DFT results

Compound, Symmetry, System, Functional, Remark, Result
sinoite (Si2N2O), -, "Al_Si-B_Si, charge 0, spin 1, about C1 symmetry, nucleus: Si with 1 O at 1.60 Å and 3 N at 1.70 to 1.81 Å, 4.29 Å from the atom with the most spin", HSE06, -, Voronoi spin population of the atom -0.002 electrons; N_s↑ − N_s↓ in the atom's PAW sphere -0.003 electrons; p-orbital spin population in the atom's PAW sphere -0.008 electrons; N_d↑ − N_d↓ in the atom's PAW sphere 0.003 electrons
4H-SiC, P63mc, "Sc on Si's site next to a vacancy of C, 4H polytype, charge -2, spin 1/2, on the hexagonal site of C and the quasi-cubic site of Si, about Cs symmetry, nucleus: Si with 4 C at 1.88 to 1.89 Å, 5.15 Å from the atom with the most spin, mean of 2 alike", PBEsol on HSE06 geometries, -, Voronoi spin population of the atom 0.022 electrons
HfO2, "Pca2_1, no. 29", "point defect W_Hf, charge -3, spin 1/2, about C1 symmetry, nucleus: Hf with 7 O at 2.04 to 2.51 Å, 2.94 Å from the atom with the most spin", PBEsol on HSE06 geometries, the electron may be partly the host's own, Voronoi spin population of the atom -0.005 electrons
Si, -, "Au_Si-Na_i, charge +1, spin 1/2, about Cs symmetry, nucleus: Si with 3 Si at 2.33 to 2.36 Å and 1 Au at 2.42 Å, with the most spin, mean of 2 alike", HSE06, the ground state is unsure, Voronoi spin population of the atom 0.183 electrons; N_s↑ − N_s↓ in the atom's PAW sphere 0.008 electrons; p-orbital spin population in the atom's PAW sphere 0.071 electrons; N_d↑ − N_d↓ in the atom's PAW sphere 0.002 electrons